Simulation summary

Task: estimate the r2SCAN + SOC + Boltzmann transport with a constant relaxation time result for YOsB₄ (space group Pbam) (r²SCAN geometry, c < a < b setting) (remark: the same calculation in r2SCAN missed its lab check on Hall coefficients for a constant mean free path).
Answer: ordinary weak-field Hall coefficient at 295 K (negative if electron-like) (field along a) -4.97 ×10⁻¹⁰ m³/C, ordinary weak-field Hall coefficient at 295 K (negative if electron-like) (field along b) -4.48 ×10⁻¹⁰ m³/C, ordinary weak-field Hall coefficient at 295 K (negative if electron-like) (field along c) -13.4 ×10⁻¹⁰ m³/C and ordinary weak-field Hall coefficient at 295 K (negative if electron-like) (averaged over directions) -7.60 ×10⁻¹⁰ m³/C

Task: estimate the rev-vdW-DF2 result for the reaction Ni(iPr-amd)2* → Ni(CH3CH(CH2)NC(CH3)NCH(CH3)CH3)(iPr-amd)* + H* on Al/Ni-terminated NiAl(110) precovered with 12.2 Al per nm² (1.64 nm² cell, iPr-amd: N,N'-diisopropylacetamidinate) (remark: this method missed its lab check on clean surfaces' barriers; the surface itself rearranges).
Answer: energy of the transition state relative to the gas-phase reactant -2.23 eV

Q: What does ωB97M-V//ωB97X-D3(BJ) give for the gas-phase dissociative electron attachment e⁻ + RuCpCl(CO)2 → RuCpCl(CO)⁻ + CO (remark: not checked against measurements)?
A: The thermochemical threshold energy at 0 K is -0.31 eV.

Task: estimate the PBEsol on r2SCAN+rVV10 geometries result for rutile TiO₂ with 2 Ti replaced by Y and 1 oxygen vacancy in a supercell of 8 formula units (energetically preferred among the configurations studied, free of stress, space group No. 44 (Imm2), a ≤ b (ideal rutile host axes)) (remark: not checked against measurements).
Answer: mean Born effective charge of Ti along a 5.16 e, mean Born effective charge of Ti along b 5.16 e, mean Born effective charge of Ti along c 5.91 e, mean Born effective charge of Y along a 4.06 e, mean Born effective charge of Y along b 4.06 e and mean Born effective charge of Y along c 4.74 e

Q: What does DD-r2SCAN give for the (Mg(Si) + V(O)) complex in α-quartz SiO₂ (space group P3₂21) (global-minimum configuration found for each charge state) (remark: the supercell may bias an open shell's anisotropy; not checked against measurements)?
A: The slope of the formation energy with tensile biaxial strain in the (001) plane (charge -1, Fermi level at the valence band top) is -96 meV/%, the slope of the formation energy with tensile strain under uniaxial stress along [100] (charge -1, Fermi level at the valence band top, minimum over orientations) is -69 meV/% and the slope of the formation energy with tensile strain under uniaxial stress along [100] (charge -1, Fermi level at the valence band top, maximum over orientations) is 0 meV/%.

Task: estimate the HSE06-D3(BJ)//r2SCAN+rVV10 result for the reaction Al(NH3)* + 3 F* → Al vacancy + AlF3(NH3)(g) at a top Al atom (originally bonded to 4 F and 2 O) on amorphous AlOF (1.39 nm² supercell with the surface rebuilt) (remark: not checked against measurements; a state may be metastable; one site of one small amorphous model).
Answer: desorption energy of the etch product 4.73 eV

Task: estimate the r2SCAN+rVV10 result for the reaction HfCp(NMe2)3 → C11H22HfN3* + H* (by C-H scission; HfCp(NMe2)3 = (cyclopentadienyl)tris(dimethylamido)hafnium) at a full inhibitor layer of (dimethylamino)trimethylsilane (bound by SiMe3(NMe2) → SiC5H14N* + ½ H2; 1.9 per nm²) on clean Ru(0001) surface (slab cell with a surface area of 1.57 nm²) (remark: an unconfirmed saddle; the inhibitors move aside, over an unknown barrier).
Answer: Bader charge of the reacting Ru atom at the transition state 0.04 e, Bader charge of the reacting C atom at the transition state 0.25 e and Bader charge of the reacting H atom at the transition state -0.05 e

Task: estimate the LAK on r2SCAN geometries result for an O atom (bonded to 2 In and 2 Zn; 3.68 Å from the defect) at an O vacancy (charge 0; the missing O was bonded to 1 Ga and 2 Zn; nearest metals Ga at 1.6 Å, Zn at 1.7 Å, Zn at 1.8 Å, In at 3.0 Å and Ga at 3.4 Å) in a-In–Ga–Zn–O with cation ratio In:Ga:Zn = 5:1:3 (remark: such values missed their lab check; a learned potential made the glass; the sign means little, as η is near 1).
Answer: quadrupole coupling C_Q of ¹⁷O -3.75 MHz

Task: estimate the ωB97X-D3(BJ) result for gaseous TiCl3(OCH2CF3)⁺ (doublet, rearranged, cation of: trichloro(2,2,2-trifluoroethoxo)titanium).
Answer: Hirshfeld charge on the Ti atom 0.55 e, least positive Hirshfeld charge on one Cl atom -0.01 e, most positive Hirshfeld charge on one Cl atom 0.12 e, Hirshfeld spin population on the Ti atom 0.00, lowest Hirshfeld spin population on one Cl atom 0.00 and highest Hirshfeld spin population on one Cl atom 0.52

Task: estimate the ωB97M-V/SMD//B3LYP-D4 result for the second transition state in the aqueous cleavage of the Si-O bond of Si(OSiH3)F2-OSiH3 (a cluster model of SiO2) by water (helped by HF) (3 further explicit waters, etchant at 1 mol/L, associative path; at this point: 2 H transfers).
Answer: Si-O Wiberg bond order (bond to the leaving group) 0.69, intrinsic atomic orbital charge on the central Si 1.95 e and intrinsic atomic orbital charge on the leaving O -1.02 e

Task: estimate the r2SCAN+rVV10 result for the etch step CF3I(g) → CF3 (on 1 O) + I (on 2 Hf) (CF3I breaking its C-I bond) on uncovered monoclinic HfO₂ (001) (A = 1.06 nm² per surface cell) (remark: the surface is metastable, as it has a lower form).
Answer: I-C distance at the transition state (a bond that the reaction breaks) 2.57 Å and lower bound on the transition state's imaginary frequency 252 cm-1

Q: What does ωB97M-V//ωB97X-D3(BJ) give for gaseous ZrCl3(OMe) (name: trichloro(methoxo)zirconium) (remark: not checked against measurements)?
A: The vertical ionization energy is 11.36 eV, the adiabatic ionization energy is 10.55 eV, the vertical electron affinity is 0.27 eV, the adiabatic electron affinity is 1.04 eV and the anion vertical detachment energy is 1.92 eV.

Q: What does HSE06 give for an O vacancy with added H near the interface of amorphous Al2O3 on amorphous InGaZnO4 (6.6 Å into the amorphous InGaZnO4 from interface 2) (remark: one site in one model; the passivant doesn't stay bonded at the defect)?
A: The net spin moment (charge state +1) is 0.00 μB, the length of the H atom's shortest bond, to O (charge state +1) is 0.976 Å and the intrinsic atomic orbital (IAO) charge of the H atom (charge state +1) is 0.39 e.

Task: estimate the TASK on r2SCAN+rVV10 geometries result for a (001)-oriented SrRuO₃/P4mm-BaTiO₃/SrRuO₃ heterostructure with SrO-terminated electrodes under short-circuit boundary conditions (17 cation-containing layers, TiO₂ facing the electrodes, film at -2% equibiaxial strain, cubic SrRuO₃ perovskite strained into registry with it, atomically abrupt, monodomain) (remark: not checked against measurements; sensitive to spin; a band edge is near the Fermi level in r2SCAN+rVV10, so carriers may spill into the film).
Answer: out-of-plane electric field in the film (negative if it opposes the polarization) -4.1 MV/cm

Q: What does ωB97M-V//ωB97X-D3(BJ) give for the gas-phase dissociative ionization e⁻ + PhPO3H2 → Ph⁺ + PO(OH)2 + 2 e⁻ (parent molecule: phenylphosphonic acid) (remark: not checked against measurements)?
A: The thermochemical threshold energy at 0 K is 12.48 eV.

Q: What does HSE06 on r2SCAN+rVV10 geometries give for AlN in the flat-layer P6_3/mmc-type hexagonal structure (planarity imposed), 25% of cation sites occupied by Sc (epitaxially strained to the (0001) plane of the wurtzite phase at +1% biaxial strain, single Al₃₆Sc₁₂N₄₈ SQS) (remark: not checked against measurements)?
A: The highest filled level relative to the wurtzite film's (aligned at the anions) is 1.34 eV and the lowest empty level relative to the wurtzite film's (aligned at the anions) is -0.43 eV.

Task: estimate the r2SCAN result for GaN (wurtzite), Li content 12.5% and Nb content 12.5% of cation sites (fully relaxed, single Ga₃₆Li₆Nb₆N₄₈ SQS) (remark: not checked against measurements; the gap is narrow, which makes responses unsure).
Answer: static permittivity perpendicular to c (at fixed strain) 12.28 and static permittivity along c (at fixed strain) 29.07

Q: What does rev-vdW-DF2 give for Rh(CH3C(O)CHC(CH2)O)(acac)2 adsorbed on Rh(111) precovered with 23.5 B per nm² (1.57 nm² cell, acac: acetylacetonate) (remark: the surface itself rearranges; the layer rearranges into a higher form than its reference, and a lower one may exist; the layer has a lower arrangement that the search missed; the search may have missed a lower arrangement of the layer)?
A: The shortest bond from adsorbate Rh to surface B is 2.10 Å, the shortest bond from adsorbate C to surface B is 1.59 Å, the shortest bond from adsorbate O to surface B is 1.37 Å, the longest C-C bond length within the adsorbate is 1.56 Å, the longest Rh-O bond length within the adsorbate is 2.23 Å and the longest C-O bond length within the adsorbate is 1.46 Å.

Task: estimate the r2SCAN+rVV10//rev-vdW-DF2 result for the reaction 1/2 [ScCl3]2(g) + 3 [AlI3]2(g) + 6 H2(g) → Al3Sc(s) + 3 AlClI2(g) + 12 HI(g) (remark: this method missed its lab check, putting depositions too far uphill).
Answer: electronic reaction energy 15.29 eV, reaction free energy with each gas at 1 bar (200 °C) 10.75 eV, reaction free energy with each gas at 1 bar (300 °C) 9.92 eV and reaction free energy with each gas at 1 bar (400 °C) 9.10 eV

Q: What does r2SCAN on r2SCAN+rVV10 geometries give for one He atom in a-HfSiO₄ (passing through a ring of 2 Hf, 3 Si and 5 O at one periodic cell's bottleneck, centred 2.28 Å from the nearest atom of the undisturbed structure, closest contact 2.39 Å between He of the gas and O of the glass) (remark: not checked against measurements; a learned potential made the glass)?
A: The barrier to permeation (highest point of the easiest path through the glass, relative to the free gas) is 0.29 eV and the barrier to diffusion (highest point of the easiest path through the glass, relative to the lowest site) is 0.29 eV.

Q: What does PBEsol on HSE06 geometries give for the point defect Feᵢ in 4H-SiC (4H polytype, charge -1, spin 1/2, about C1 symmetry, nucleus: Si with 4 C at 1.87 to 1.95 Å and 1 Fe at 2.25 Å, 2.25 Å from the atom with the most spin) (remark: the isotropic part lacks core polarization)?
A: The isotropic ²⁹Si hyperfine coupling a is 7.37 MHz and the axial ²⁹Si hyperfine coupling b (A∥ = a + 2b) is -0.78 MHz.

Task: estimate the RPBE//rev-vdW-DF2 result for the (010) surface plane of ZrSi₂ (space group Cmcm) (outer planes as cut: Si2/Zr/Si/Si at depths of 0.0/2.1/2.9/4.5 Å, axes: 3.7 × 14.8 × 3.7 Å) (remark: not checked against measurements).
Answer: work function 5.2 eV
As measured, ZrSi2 (Cmcm) has a work function of 3.95 eV.

Q: What does HSE06 on r2SCAN geometries give for interstitial W at the 30° Shockley partial in Si (space group Fd-3m) (Burgers vector 1/6⟨112⟩, line along ⟨110⟩, glide plane (111), core structure: glide set, with its core atoms paired along the line, one defect per 15.4 Å of line) (remark: the same calculation in r2SCAN missed its lab check)?
A: The binding energy to the dislocation (positive if they attract, Fermi level 0.16 eV above the valence band) is 0.19 eV and the binding energy to the dislocation (positive if they attract, Fermi level 1.11 eV above the valence band) is 0.15 eV.

Task: estimate the LDA result for a (101) superlattice of rutile TiO2 and SnO2 (1 and 1 cation planes in turn, stress-free, space group Pc, the ideal rutile cell's axes) (remark: not checked against measurements; undoped rutile TiO2 comes out much too soft).
Answer: mean polar displacement of Ti along a 0.099 Å, mean polar displacement of Ti along b 0.000 Å and mean polar displacement of Ti along c 0.047 Å

Task: estimate the B3LYP-D4/C-PCM result for the intermediate in the aqueous cleavage of the Si-Si bond of Si(SiH3)2(OH)-SiH3 (a cluster model of silicon) by NH3 (3 further explicit waters, etchant at 1 mol/L, direct path with no adduct; at this point: with the bond broken and a new group on the center).
Answer: Si-Si distance (bond to the leaving group) 4.002 Å, Si-N distance (new bond) 1.853 Å and angle between the new bond and the bond to the leaving group 98 degrees

Q: What does rev-vdW-DF2//r2SCAN+rVV10 give for the β-Si₃N₄(0001) surface bearing 6.0 NH₂ and 6.0 NH per nm², with adsorbed HCHO (0.67 intact molecules per nm²) (remark: not checked against measurements; at best metastable, as a reacted form is lower in r2SCAN+rVV10)?
A: The adsorption energy (negative if bound) is -0.32 eV.

Q: What does r2SCAN+rVV10 on rescaled rev-vdW-DF2 geometries give for atomic N on the stepped Ir(211) surface (1.4 N atoms/nm², most stable site) (remark: the same calculation in rev-vdW-DF2 missed its lab check on pure metals)?
A: The adsorption energy (N taken from gaseous NH3 minus 3/2 H2, negative if exothermic) is 0.26 eV.

Q: What does PBEsol with a finer k-mesh on r2SCAN+rVV10 geometries give for a ferroelectric Pca2_1 Hf₀.₅Zr₀.₅O₂(111) film sandwiched between Ru(0001) electrodes under short-circuit conditions (6 cation planes thick, ordered alloy, hcp Ru strained to fit the film, abrupt single-domain model, polarization counted from cubic fluorite, with 1/2 F added for each outermost cation at its top interface, at the top electrode) (remark: the same calculation in r2SCAN+rVV10 missed its lab check; includes any change in the interface's bonding)?
A: The change in the electron barrier on polarization switching (pointing away from the electrode minus toward it) is -0.30 eV.

Task: estimate the r2SCAN result for a 180° (112̄0) domain wall in the R3c phase of LiNbO₃ (180° Y wall under +3% basal-plane biaxial strain) (remark: not checked against measurements).
Answer: wall energy 157 mJ/m², barrier for the whole wall to move one step 35.4 mJ/m² and change in polarization across the wall 158.5 μC/cm²

Task: estimate the r2SCAN result for a Zn atom (bonded to 4 O; 2.54 Å from the defect) at interstitial H (charge +1; as a hydroxyl; nearest metals Zn at 2.4 Å, Zn at 2.5 Å, In at 2.7 Å, Ga at 2.7 Å and Zn at 2.8 Å) in amorphous InGaZnO₄ generated with a cooling rate of 3 K/ps (remark: not checked against measurements; a learned potential made the glass; includes a lasting rearrangement of the glass; without the cell's charged background, about 0.2 eV higher per unit of positive charge; with the core hole its sign may differ).
Answer: initial-state Zn 1s binding-energy shift (relative to its element's mean in the defect-free film) -0.13 eV and initial-state Zn 1s binding-energy shift (relative to the same atom without the defect) -0.03 eV

Task: estimate the harmonic transition-state theory on rev-vdW-DF2 result for the reaction Ir(EtCp)(cod)* → Ir(cyclo[CH2CH2CHCHCH2CHCHCH])(EtCp)* + H* on Al/Ir-terminated IrAl(110) precovered with 4.5 Al per nm² (1.79 nm² cell, cod: 1,5-cyclooctadiene) (remark: this method missed its lab check on clean surfaces' barriers; may be too fast, as any rise to the separated fragments isn't counted).
Answer: log10 of the forward rate constant in s⁻¹ (200 °C) 5.4, log10 of the forward rate constant in s⁻¹ (300 °C) 6.8, log10 of the forward rate constant in s⁻¹ (400 °C) 7.8 and log10 of the reaction probability per collision from the gas (300 °C) 0.0

Q: What does PW6B95-D3(BJ)//ωB97X-D3(BJ) give for the reactant complex of the gas-phase reaction Hf(CH3O)(MeCp)2(CH3) + SiH3OH → Hf(OSiH3)(MeCp)2(CH3) + CH3OH (singlet; second reactant: a molecular model of a lone silanol, in its smallest model; surface modeled: silica) (remark: not checked against measurements)?
A: The enthalpy at 298 K relative to the separated reactants is -35.4 kJ/mol.